According to PBEsol, the band of the Mo-O stretch of OH bonded to Mo (mixed with the motion of the slab's own bonds; one mode per cell) at the reacting site after the step O-MoCl4* + H2O → O-MoCl3(OH)* + HCl (earlier: MoCl5 binds at O-H and loses Cl as HCl) on Q³ α-cristobalite SiO2(101) surface (4.9 SiOH nm⁻²) (A_cell = 1.6 nm²) (remark: the product may have lower forms) has a d_avg of the bonds involved in the stretching mode of 1.850 Å. At the PBEsol level, the band of the antisymmetric Si-Cl stretch of Cl bonded to Si (2 modes per cell) at the reacting site after the step SiHCl3(g) → SiCl3* + H* (at the two atoms of one dimer (bare Si and bare Si)) on (2×1) reconstruction of clean Si(001) (A_cell = 2.4 nm²) (remark: the product may have lower forms) shows a d_avg of the bonds involved in the stretching mode of 2.055 Å.